* 3C-carborundum (space group F-43m): LDA (remark: doubtful: it includes the strain energy of another functional's geometry) total-energy difference E − E_R3m 0.34 meV atom⁻¹